{"compound": "aqueous equilibrium [CoCl4(H2O)2]⁻ ⇌ [CoCl4(OH)]²⁻ + H2O + H⁺", "method": "PBE0-D3(BJ)/SMD//B3LYP-D4 with 12 explicit outer waters", "remark": "the same calculation in ωB97M-V/SMD missed its lab check; the method's mean absolute error on like measurements is 2.2 log units; a closed shell was kept, though an open one is lower", "acidity constant pK_a at 25 °C": 1.0}
{"compound": "La-doped wurtzite GaN with La on 8.33% of cation sites", "system": "(0001)-oriented film at +1% biaxial strain, single Ga44La4N48 special quasirandom structure", "method": "HSE06 on r2SCAN+rVV10 geometries", "remark": "this method missed its lab check", "calculated bandgap energy (counting any defect levels) [eV]": 2.8}
{"compound": "reaction HCOOH* → CHOH* + O* on Rh(211) precovered with 1.7 hfac per nm²", "system": "1.78 nm² cell, hfac: hexafluoroacetylacetonate", "method": "harmonic transition-state theory on r2SCAN+rVV10//rev-vdW-DF2", "remark": "the same calculation in rev-vdW-DF2 missed its lab check on clean surfaces' barriers; the search may have missed a lower arrangement of the layer; any barrier to entering the layer is left out; the slab's lower magnetic state isn't used", "base-10 logarithm of the reaction probability per incident gas molecule at 300 °C, if not blocked by the layer": -3.3}
{"compound": "amorphous In2O3", "system": "O atom (bonded to 4 In; 3.89 Å from the defect) at an O vacancy holding two H (charge +2; as one H on metal and a hydroxyl; the missing O was bonded to 4 In; nearest metals In at 2.1 Å, In at 2.5 Å, In at 2.8 Å, In at 2.9 Å and In at 3.5 Å)", "method": "r2SCAN meta-GGA", "remark": "not checked against measurements; a learned potential made the glass; without the cell's charged background, about 0.2 eV higher per unit of positive charge; with the core hole its sign may differ", "O 1s binding energy shift in the initial-state approximation, relative to the O mean in the pristine film [eV]": 0.57, "initial-state ΔBE(O 1s) vs. the same atom without the defect [eV]": 0.27}